compound	case	functional	remark	stable charge with the Fermi level at the VBM of amorphous Y2O3 [e]	stable charge with the Fermi level at the CBM of amorphous Y2O3 [e]
V_O near the a-Y₂O₃/a-SiO₂ interface	a-Y₂O₃ side, 3.7 Å from interface 1, site with 3 Y nearest neighbors	HISS	one site in one model; shallow levels aren't counted; a lower structure may be missing	2	0.00